* amorphous SiO2 with 4.1 OH/nm², tricarbonyl(trimethylenemethane)ruthenium adsorbed on a full inhibitor layer of (tert-butyl)(dimethylamino)dimethylsilane (bound by SiMe2(tBu)(NMe2) + H* → SiC6H15* + C2H7N; 2.1 per nm²), lateral cell area 1.45 nm², under 10 Pa of gas: transition-state theory on rev-vdW-DF2//r2SCAN+rVV10 (remark: not checked against measurements; one patch of a glass that a learned potential made; the slab has a lower form; with estimated vibrations) log10(θ) at adsorption-desorption equilibrium for the intact molecule, 250 °C, reactions ignored -8.9